First-principles data

[PBEsol on HSE06 geometries] monoclinic HfO2 [P21/c], interstitial Ru, charge +1, spin 1/2, about Ci symmetry, nucleus: Hf with 7 O at 2.03 to 2.28 Å, 4.72 Å from the atom with the most spin, mean of 2 alike: atomic spin population (Voronoi partitioning) = 0.009 electrons